DFT-PBEsol predicts that hcp Fe (space group P6₃/mmc, hexagonal) (+1% isotropic strain within the (0001) plane) has a lattice constant a of 2.451 Å, a lattice constant c of 3.820 Å, a density of 9.330 g/cm³, a mean distance to the nearest neighbour of 2.377 Å, a shortest distance from Fe to its first shell of neighbours of 2.377 Å and a longest distance from Fe to its first shell of neighbours of 2.451 Å. In the lab, unstrained Fe (α, Im-3m) shows a density of 7.87 g/cm³.
DFT-PBE gives tetragonal NiFeVSi (space group I4̄m2, tetragonal) (pressure: 4 GPa) a lattice constant a of 4.059 Å, a lattice constant c of 5.479 Å, a density of 7.121 g/cm³, a mean distance to the nearest neighbour of 2.449 Å, a shortest distance from V to its first shell of neighbours of 2.449 Å and a longest distance from V to its first shell of neighbours of 2.870 Å.
DFT-PBEsol gives monoclinic ordered Hf₀.₂₅Ti₀.₇₅N (space group C2/m, monoclinic) (+1.2% isotropic strain within the (100) plane) a lattice constant a of 9.966 Å, a lattice constant b of 3.076 Å, a lattice constant c of 10.63 Å, a density of 7.826 g/cm³, a mean distance to the nearest neighbour of 2.107 Å and a shortest distance from Hf to its first shell of neighbours of 2.168 Å.
r²SCAN+rVV10 gives hexagonal SiC (space group P6̄m2, hexagonal) (uniaxial [11̄00] strain of -2%) a lattice constant a of 3.038 Å, a lattice constant c of 6.827 Å, a density of 2.408 g/cm³, a mean distance to the nearest neighbour of 1.759 Å, a shortest distance from C to its first shell of neighbours of 1.758 Å and a longest distance from C to its first shell of neighbours of 1.770 Å. Experimentally, unstrained SiC (phase not stated) has a density of 3.2 g/cm³ (fibre).